Calculated properties

Compound & System & Theory & Length of the Rh-Cl bond being cleaved [Å] & Mayer bond order of the breaking Rh–Cl bond & Length of the H-I bond being cleaved [Å] & Mayer bond order of the breaking H–I bond & Length of the forming Rh–I bond [Å] & BO_Mayer(Rh–I) of the forming bond \\
\hline
RhClI₂ + HI → RhI₃ + HCl protolysis transition state in the gas phase & singlet reaction channel & ωB97X-D3(BJ) & 2.34 & 0.73 & 1.70 & 0.77 & 2.46 & 0.95 \\